Simulation summary

one W atom on free-standing pristine monolayer 1H-NbS2
functional: r2SCAN+rVV10 on rev-vdW-DF2 geometries
remark: not checked against measurements; noisy, as this method makes the sheet falsely magnetic
barrier to cross the sheet from its landing position: 2.62 eV

Bi adatom on free-standing 1L 1H-WSe2 with one V_W point defect
functional: r2SCAN+rVV10
remark: not checked against measurements; a trap on the path costs more to leave; from below, a trap on the path costs more to leave; assumes that the spin changes freely; leaving the opening costs more
energy barrier for penetration through the sheet from above, measured from the landing site: 1.39 eV
ΔE‡ for upward passage through the sheet, relative to the landing site on the lower face: 1.39 eV

one Ag atom on free-standing pristine monolayer 1H-WSe2
functional: r2SCAN+rVV10
remark: not checked against measurements
barrier to cross the sheet from its landing position: 4.56 eV

free-standing h-BN monolayer with one hexagonal ring removed and its 6 rim atoms each terminated with one H, plus one Rh adatom
functional: r2SCAN+rVV10
remark: not checked against measurements; a trap on the path costs more to leave; leaving the opening costs more
barrier to cross the sheet from its landing position: 0.31 eV

one Ir atom on free-standing nanoporous graphene with a H-terminated one-ring pore (6 C atoms removed, 6 rim atoms each bonded to one H)
functional: rev-vdW-DF2 on r2SCAN+rVV10 geometries
remark: not checked against measurements; a trap on the path costs more to leave; leaving the opening costs more
barrier to cross the sheet from its landing position: 0.38 eV

single Ni atom on free-standing pristine h-BN monolayer
functional: rev-vdW-DF2 on r2SCAN+rVV10 geometries
remark: not checked against measurements
barrier to cross the sheet from its landing position: 5.16 eV

Al adatom on free-standing 1L 1H-TaS2 with one V_Ta point defect
functional: r2SCAN+rVV10 on rev-vdW-DF2 geometries
remark: not checked against measurements; leaving the opening costs more; noisy, as this method makes the sheet falsely magnetic; this method shows no barrier at that structure
barrier to cross the sheet from its landing position: -0.03 eV

one Na atom on free-standing monolayer h-BN with a single B vacancy whose 3 rim atoms are replaced by O
functional: r2SCAN+rVV10
remark: not checked against measurements
barrier to cross the sheet from its landing position: 3.32 eV

one Ru atom on free-standing monolayer h-BN with a single B vacancy whose 3 rim atoms are replaced by O
functional: r2SCAN+rVV10
remark: not checked against measurements; assumes that the spin changes freely
barrier to cross the sheet from its landing position: 2.34 eV

Rh/1T-PtSe2 monolayer with one upper-face Se monovacancy (one Rh atom, no substrate)
functional: rev-vdW-DF2 on r2SCAN+rVV10 geometries
remark: not checked against measurements; from below, a trap on the path costs more to leave
energy barrier for penetration through the sheet from above, measured from the landing site: 1.99 eV
ΔE‡ for upward passage through the sheet, relative to the landing site on the lower face: 0.92 eV

one Pt atom on defect-free freestanding single-layer 1T-SnS2
functional: rev-vdW-DF2 on r2SCAN+rVV10 geometries
remark: not checked against measurements
barrier to cross the sheet from its landing position: 2.25 eV

Al/1H-MoSe2 free-standing monolayer with a four-Se vacancy cluster made of two adjacent empty columns (one Al atom)
functional: rev-vdW-DF2 on r2SCAN+rVV10 geometries
remark: not checked against measurements; a trap on the path costs more to leave; leaving the opening costs more; this method shows no barrier at that structure
barrier to cross the sheet from its landing position: -0.05 eV

one Pb atom on free-standing graphene with a four-atom hole (one C and its three neighbours) whose 6 rim atoms each carry one H
functional: r2SCAN+rVV10
remark: not checked against measurements
barrier to cross the sheet from its landing position: 1.68 eV

one Au atom on free-standing monolayer 1H-WS2 with two S vacancies, one in each face and as close as they can be
functional: r2SCAN+rVV10
remark: not checked against measurements
barrier to cross the sheet from its landing position: 4.01 eV

free-standing defect-free h-BN monolayer with one Li adatom, at 2% biaxial tensile strain
functional: HSE06+rVV10 on r2SCAN+rVV10 geometries
remark: not checked against measurements
barrier to cross the sheet from its landing position: 6.05 eV

one Cs atom on defect-free freestanding single-layer 1T-TiS2
functional: rev-vdW-DF2 on r2SCAN+rVV10 geometries
remark: not checked against measurements
barrier to cross the sheet from its landing position: 7.52 eV

isolated Li atom on suspended pristine bilayer SiO2 (hexagonal)
functional: rev-vdW-DF2 on r2SCAN+rVV10 geometries
remark: not checked against measurements
barrier to cross the sheet from its landing position: 0.64 eV

Bi/1T-PtS2 monolayer with one upper-face S monovacancy (one Bi atom, no substrate)
functional: r2SCAN+rVV10
remark: not checked against measurements; may not be converged
energy barrier for penetration through the sheet from above, measured from the landing site: 3.15 eV
ΔE‡ for upward passage through the sheet, relative to the landing site on the lower face: 1.46 eV

one Ag atom on free-standing monolayer 1H-MoS2 with Nb in place of one Mo
functional: HSE06+rVV10 on r2SCAN+rVV10 geometries
remark: not checked against measurements
barrier to cross the sheet from its landing position: 7.06 eV

Pt adatom on free-standing 1L 1H-MoTe2 with one V_Mo point defect
functional: r2SCAN+rVV10
remark: not checked against measurements; the atom falls into the opening, which then holds it; a hop in from further out wasn't calculated; leaving the opening costs more
barrier to cross the sheet from its landing position: 0.00 eV

one Al atom on defect-free freestanding single-layer 1T-HfSe2
functional: HSE06+rVV10 on r2SCAN+rVV10 geometries
remark: not checked against measurements; may not be converged
barrier to cross the sheet from its landing position: 2.79 eV

single Sb atom on freestanding 1H-WS2 monolayer with one S vacancy in the top S layer
functional: rev-vdW-DF2 on r2SCAN+rVV10 geometries
remark: not checked against measurements
energy barrier for penetration through the sheet from above, measured from the landing site: 7.91 eV
ΔE‡ for upward passage through the sheet, relative to the landing site on the lower face: 5.08 eV

isolated In atom on free-standing monolayer h-BN with a tetravacancy (one N and its 3 neighbours removed) whose 6 rim sites are occupied by O
functional: rev-vdW-DF2 on r2SCAN+rVV10 geometries
remark: not checked against measurements
barrier to cross the sheet from its landing position: 0.97 eV

one Li atom on free-standing pristine graphene, at 6% biaxial tension
functional: HSE06+rVV10 on r2SCAN+rVV10 geometries
remark: not checked against measurements
barrier to cross the sheet from its landing position: 5.06 eV